First-principles data

Cd5S3Se2 [R3m], (11-20) surface, 4.3 Å film by PET-OMat-S (machine-learned potential) => specific surface energy 0.25 J m-2
PdNiGe [P4/nmm], (001) surface, 18.9 Å film by GGA-PBEsol (remark: doubtful: it includes the strain energy of another functional's geometry) => specific surface energy 1.27 J m-2
dhcp aluminum [P63/mmc], (0001) surface plane, 16.6 Å thick by PET-OMat-S (machine-learned potential) => specific surface energy 0.73 J m-2 [experimental value: Al (Fm-3m): mean surface energy = 1.1 J/m² (300 K, approximate)]
monoclinic HZO [Pc], (010) surface plane, 15.1 Å thick by SevenNet-l3i5+D3(BJ) (machine-learned potential) => specific surface energy 2.03 J m-2
GeSiO4 [Cmmm], (010) surface, 12.4 Å film by SevenNet-0 (machine-learned potential) => specific surface energy 0.91 J m-2
cubic RuCuAl [F-43m], (110) surface plane, 6.0 Å thick by r²SCAN => specific surface energy 1.63 J m-2
tetragonal Zr4AuP [P4/mcc], (101) surface plane, 8.3 Å thick by GGA-PBE (remark: doubtful: it includes the strain energy of another functional's geometry) => specific surface energy 1.67 J m-2
rhombohedral Li5Cl3Br2 [R-3m], (11-20) surface plane, 7.2 Å thick by GGA-PBE (remark: doubtful: it includes the strain energy of another functional's geometry) => specific surface energy 0.26 J m-2
monoclinic Ta2WMo2 [C2/m], (100) surface plane, 13.0 Å thick by r²SCAN (remark: doubtful: it includes the strain energy of another functional's geometry) => specific surface energy 3.11 J m-2
ferroelectric orthorhombic zirconium oxide, (100) surface plane, 5.3 Å thick by PET-OMat-S (machine-learned potential) => specific surface energy 1.03 J m-2 [experimental value: ZrO2 (amorphous): mean surface energy = 0.7 J/m² (surface enthalpy, derived from calorimetric data)]
monoclinic TiNbGe2Si2 [C2], (100) surface plane, 6.4 Å thick by GGA-PBE => specific surface energy 1.67 J m-2
rhombohedral TiTaCN [R3m], (11-20) surface plane, 7.7 Å thick by GGA-PBE (remark: doubtful: it includes the strain energy of another functional's geometry) => specific surface energy 3.08 J m-2
rhombohedral LN [R3c], (11-20) surface plane, 7.8 Å thick by GGA-PBE => specific surface energy 1.02 J m-2
rhombohedral CoNi [R-3m], (10-10) surface plane, 5.6 Å thick by GGA-PBEsol => specific surface energy 2.80 J m-2
monoclinic Ta2As3P [Cm], (010) surface plane, 8.3 Å thick by revPBE (remark: doubtful: it includes the strain energy of another functional's geometry) => specific surface energy 1.62 J m-2
monoclinic dicopper tin trisulfide [Cc], (010) surface plane, 11.4 Å thick by GGA-PBE (remark: doubtful: it includes the strain energy of another functional's geometry) => specific surface energy 0.45 J m-2
rhombohedral NiPt [R-3m], (11-20) surface plane, 5.4 Å thick by CHGNet 0.3.0 (machine-learned potential) => specific surface energy 1.52 J m-2
monoclinic NaY2ScS4 [C2/m], (010) surface plane, 3.9 Å thick by PET-OMat-S (machine-learned potential) => specific surface energy 0.79 J m-2
tetragonal MoGeSi [I4mm], (110) surface plane, 9.2 Å thick by GGA-PBEsol => specific surface energy 2.17 J m-2
orthorhombic BaZrGe2 [Pmn21], (100) surface plane, 3.9 Å thick by GGA-PBEsol (remark: doubtful: it includes the strain energy of another functional's geometry) => specific surface energy 0.89 J m-2
orthorhombic aluminium oxide [Pbcn], (010) surface plane, 7.2 Å thick by rigid-ion Morse (force field) => specific surface energy 3.13 J m-2 [experimental value: Al2O3 (phase not stated): mean surface energy = 0.905 J/m² (face)]
MgZnSe2 [P3m1], (11-20) surface, 6.2 Å film by GGA-PBE => specific surface energy 0.35 J m-2
Mo5As4 [I4/m], (110) surface, 20.3 Å film by PET-OMat-S (machine-learned potential) => specific surface energy 0.84 J m-2
δ-AuSn [P63/mmc], (10-10) surface, 15.0 Å film by SevenNet-l3i5 (machine-learned potential) => specific surface energy 0.33 J m-2
Ga3Al2P2As3 [R3m], (11-20) surface, 4.0 Å film by GGA-PBE => specific surface energy 0.52 J m-2
cubic MnCrGa2 [Fm-3m], (110) surface plane, 8.2 Å thick by DFT-LDA => specific surface energy 1.81 J m-2
thortveitite (scandium disilicate), (110) surface plane, 10.1 Å thick by r²SCAN (remark: doubtful: it includes the strain energy of another functional's geometry) => specific surface energy 1.03 J m-2
tetragonal LaCu2Si2 [I4/mmm], (100) surface plane, 4.1 Å thick by r2SCAN+rVV10 (remark: doubtful: it includes the strain energy of another functional's geometry) => specific surface energy 1.67 J m-2
monoclinic silver(I) carbonate, (001) surface plane, 9.8 Å thick by r²SCAN => specific surface energy 0.46 J m-2
fcc Fe [Fm-3m], (001) surface, 5.2 Å film by MACE-MPA-0 (machine-learned potential) (remark: not the ground state) => specific surface energy 2.26 J m-2 [experimental value: Fe (γ, Fm-3m): mean surface energy = 2.1 J/m² (polycrystal)]
Al3N2P [Imm2], (100) surface, 10.0 Å film by MACE-MPA-0+D3(BJ) (machine-learned potential) => specific surface energy 1.64 J m-2
tetragonal SnSiO4 [I-4], (100) surface plane, 10.5 Å thick by GGA-PBEsol => specific surface energy 0.62 J m-2